formula & system & method & remark & Gibbs energy barrier at 25 °C (largest rise from the reactants or any minimum reached first) [kJ/mol] & log10 of the Eyring rate per bond in s⁻¹ (25 °C, 1 mol/L of preassociated etchant) \\
\hline
Si-O bond cleavage in Si(OH)₂-O of ring Si(OH)₂O(SiH₂O)₃ by H₃PO₄ with H₃O⁺ in water (SiO₂ cluster model) & microsolvated by 3 additional H2O, c(preassociated etchant) = 1 mol/L, associative path & LC-ωPBE-D3(BJ)/SMD//B3LYP-D4 & this method missed its lab check & 63.4 & 1.7 \\